Computed values

BaLaMgRuO6 (I-4, No. 82), start: r²SCAN by G0W0 from r²SCAN => Eg (G0W0/r2SCAN) 2.19 eV, G0W0/r2SCAN lowest spin-allowed direct bandgap 2.37 eV, spin splitting of the conduction band edge (r2SCAN+G0W0) 0.00 eV, quasiparticle spin splitting of the VB edge in r²SCAN-based G_0W_0 0.00 eV
Rb2NiO2 (I4/mmm, No. 139), start: r²SCAN by G0W0 from r²SCAN => Eg (G0W0/r2SCAN) 4.04 eV, G0W0/r2SCAN lowest spin-allowed direct bandgap 4.05 eV, spin splitting of the conduction band edge (r2SCAN+G0W0) 0.00 eV, quasiparticle spin splitting of the VB edge in r²SCAN-based G_0W_0 0.00 eV
La2MgNbO6 (P21/c, No. 14), start: r²SCAN by G0W0 from r²SCAN => Eg (G0W0/r2SCAN) 1.50 eV, G0W0/r2SCAN lowest spin-allowed direct bandgap 1.50 eV, spin splitting of the conduction band edge (r2SCAN+G0W0) 0.25 eV, quasiparticle spin splitting of the VB edge in r²SCAN-based G_0W_0 4.13 eV
Na2PdF5 (C2/m, No. 12), start: r²SCAN by G0W0 from r²SCAN => Eg (G0W0/r2SCAN) 2.22 eV, G0W0/r2SCAN lowest spin-allowed direct bandgap 2.26 eV, spin splitting of the conduction band edge (r2SCAN+G0W0) 0.00 eV, quasiparticle spin splitting of the VB edge in r²SCAN-based G_0W_0 0.00 eV